Mg5(BO3)3F [No. 62] was studied in r2SCAN, where its B–O nearest-neighbor distance equals 1.37 angstrom, its Mg–F nearest-neighbor distance equals 1.98 angstrom and its Mg–O nearest-neighbor distance equals 2.04 angstrom.

CaGaN [No. 129] was studied in r2SCAN, where its Ga–N nearest-neighbor distance equals 1.84 angstrom and its Ca–N nearest-neighbor distance equals 2.41 angstrom.

Within r2SCAN+rVV10, ZrNbTe4 [No. 10] is found to have a Nb–Te nearest-neighbor distance of 2.82 angstrom and a Zr–Te nearest-neighbor distance of 2.88 angstrom.

Zr6FeTe2 [No. 189] was studied in r2SCAN, where its Zr–Fe nearest-neighbor distance equals 2.62 angstrom and its Zr–Te nearest-neighbor distance equals 2.99 angstrom.